Calculated properties

| formula | system | functional | remark | result |
|---|---|---|---|---|
| SiMe3(OMe) adsorbed on TiN(111), with a full layer of NH in the places of the next N | adsorbed without dissociation, 1.08/nm² | r²SCAN+rVV10 | an idealized termination | Bader net charge on the adsorbed molecule or its fragments -0.01 e; ΔWF on adsorption -0.18 eV |
| benzotriazole adsorbed on bare Mo(110) | coverage 0.89 per nm², intact | r²SCAN+rVV10 | - | Bader net charge on the adsorbed molecule or its fragments -1.73 e; ΔWF on adsorption -0.93 eV |
| SiHMe3 adsorbed on amorphous HfO2 with 6.7 OH per nm² | adsorbed without dissociation, 0.84/nm² | r²SCAN+rVV10 | one small patch, and a learned potential made the glass | Bader net charge on the adsorbed molecule or its fragments 0.03 e; adsorbate-induced shift of the vacuum level -0.30 eV |
| Ru(tmm)(CO)3 adsorbed on Ru(0001) precovered with 3.8 NH per nm² | 1.59 nm² cell, tmm: trimethylenemethane | rev-vdW-DF2 | an adsorbed state may be short-lived | net adsorbate charge (Bader partitioning of the electron density) -1.21 e; adsorption-induced work function shift Δφ 0.01 eV; highest harmonic wavenumber of the adsorbate 3103 cm⁻¹ |